According to DFT (PBEsol), the band of the antisymmetric Ir-C stretch of CH bonded to two C and Ir (mixed with the skeletal bend at CH bonded to two C and Ir; one mode per cell) at the reacting site after the step O-H* + Ir(MeCp)(chd) → O-Ir(chd)* + MeCpH (chd = 1,3-cyclohexadiene) on SiO2(101) (α-cristobalite, 4.9 single silanols/nm²) (computational cell 1.6 nm² in area) (remark: not checked against measurements; the product may have lower forms) has a per-cell infrared absorption intensity for light polarized normal to the surface of 0.4 km/mol.